Simulation summary

* BiPbRh$_{2}$Zr$_{2}$ [P$\bar{4}$m2, no. 115]: DFT (r2SCAN) net magnetization 0.0 μB/atom
* GdAu2In7 [I4/mmm]: DFT (r2SCAN) net magnetization 0.7 μB/atom
* Pb$_{3}$SeTe$_{2}$ [Imm2, no. 44]: r2SCAN+rVV10 net magnetization 0.0 μB/atom
* AuLu$_{2}$O$_{4}$Rb [P$\bar{3}$m1, no. 164]: hybrid DFT (HSE06) net magnetization 0.0 μB/atom
* Fe$_{2}$RbS$_{4}$Ta [Cm, no. 8]: r2SCAN+rVV10 net magnetization 0.0 μB/atom
* CuKSe [P6$_{3}$/mmc, no. 194]: hybrid DFT (HSE06) net magnetization 0.0 μB/atom
* BrH$_{2}$Y [R$\bar{3}$m, no. 166]: r2SCAN+rVV10 net magnetization 0.0 μB/atom
* NaNpO$_{3}$ [Im$\bar{3}$, no. 204]: DFT (r2SCAN) net magnetization 0.4 μB/atom
* scheelite-type CaF$_{4}$Zn: DFT (r2SCAN) net magnetization 0.0 μB/atom
* Na$_{3}$O$_{4}$Rb$_{2}$Tl [P2$_{1}$/m, no. 11]: DFT (r2SCAN) net magnetization 0.0 μB/atom
* BaCoMnOSe2 [P21/m]: DFT (r2SCAN) net magnetization 0.0 μB/atom
* MgMn$_{2}$Pt$_{4}$Sn [Cmmm, no. 65]: DFT-PBE net magnetization 0.0 μB/atom
* OsTi$_{3}$ [Pm$\bar{3}$n, no. 223]: DFT (r2SCAN) net magnetization 0.0 μB/atom
* DyMgPbRh [F$\bar{4}$3m, no. 216]: DFT (r2SCAN) (remark: 4f moments left out) net magnetization 0.0 μB/atom
* ordered Mg$_{0.75}$Cd$_{0.25}$S [Pmn2$_{1}$, no. 31]: hybrid DFT (HSE06) net magnetization 0.0 μB/atom
* ReOs [Pnma]: DFT-PBE net magnetization 0.0 μB/atom
* AgRb$_{3}$Se$_{2}$ [R$\bar{3}$c, no. 167]: DFT (r2SCAN) net magnetization 0.0 μB/atom
* Ge$_{2}$Mn$_{2}$Y [I4/mmm, no. 139]: DFT-PBEsol net magnetization 0.0 μB/atom
* Cl$_{3}$La [Pm$\bar{3}$m, no. 221]: DFT-PBE net magnetization 0.0 μB/atom
* Cs$_{2}$P$_{4}$S$_{11}$ [C2, no. 5]: DFT (r2SCAN) net magnetization 0.0 μB/atom
* BaO$_{2}$Pb [Cc, no. 9]: DFT (r2SCAN) net magnetization 0.0 μB/atom
* Na3Mn4Sb4 [I4mm]: DFT (r2SCAN) net magnetization 0.0 μB/atom
* I$_{4}$MgRa [I4$_{1}$/a, no. 88]: HSEsol net magnetization 0.0 μB/atom
* γ-In$_{2}$Se$_{3}$: DFT (r2SCAN) net magnetization 0.0 μB/atom
* Bi$_{4}$Mg$_{5}$Sr [P$\bar{3}$m1, no. 164]: r2SCAN+rVV10 net magnetization 0.0 μB/atom
* LiMgRbSe$_{2}$ [I$\bar{4}$m2, no. 119]: HSEsol net magnetization 0.0 μB/atom
* CuFe$_{2}$Li$_{7}$O$_{10}$ [P$\bar{1}$, no. 2]: r2SCAN+U net magnetization 0.0 μB/atom
* AlIrSi [P4/nmm, no. 129]: DFT (r2SCAN) net magnetization 0.0 μB/atom
* Cl$_{2}$HgO$_{4}$Si$_{2}$ [P$\bar{1}$, no. 2]: r2SCAN+rVV10 net magnetization 0.0 μB/atom
* LuNdO$_{3}$ [Pnma, no. 62]: DFT-PBE (remark: 4f moments left out) net magnetization 0.0 μB/atom
* Hf$_{4}$Os$_{3}$Re [I4/mmm, no. 139]: DFT (r2SCAN) net magnetization 0.0 μB/atom
* Sn3(PO4)F3 [R3]: r2SCAN+rVV10 net magnetization 0.0 μB/atom